According to GGA-PBEsol, substitutional Hg on the In site in In₂AgMg₉ (P4/mmm) (sublattice concentration 1/8) has a mean density of states in a window of roughly ±0.4 eV centred on E_F of 0.413 states/eV per atom.
At the HSE06+D3 level, a sheet of HgBr2 (P-3m1) (3 layers) shows a theoretical band gap of 2.85 eV. In experiments on bulk HgBr2 (Cmc21), the band gap is 3.5 eV (end member of Hg(Br,I)2 series).
According to CAM-B3LYP, substitutional Nb on the Sb site (6-fold site) in Sb₄Te₃ (R3̄m) (sublattice concentration 1/28) has a largest local magnetic moment (spin contribution) of 2.076 Bohr magnetons.
At the TM level, substitutional Lu on the Zr site in Ti₂ZrHfSi₈ (Pmm2) (sublattice concentration 1/4) shows a mean density of states in a window of roughly ±0.4 eV centred on E_F of 0.258 states/eV per atom.